First-principles data

According to r2SCAN, ordered Ga0.75Al0.25P0.5Sb0.5 (P3m1) (uniaxial strain ε = +2% along [11-20]) has a V/N of 24.8 A^3/atom.